Simulation summary

Crystal; System; Functional; log10 of the forward rate constant in s⁻¹ at 200 °C, per site at unit coverages; log10 of the forward rate constant in s⁻¹ at 300 °C, per site at unit coverages; log10 of the forward rate constant in s⁻¹ at 400 °C, per site at unit coverages; log10(k_rev/s⁻¹) at 300 °C, per site at unit coverages
surface reaction of acac ligands with adsorbed CH3OH to adsorbed Hacac and CH3O on Ru(0001); Hacac: acetylacetone (enol), acac: acetylacetonate; harmonic transition-state theory on RPBE//rev-vdW-DF2; 9.3; 9.8; 10.1; 10.6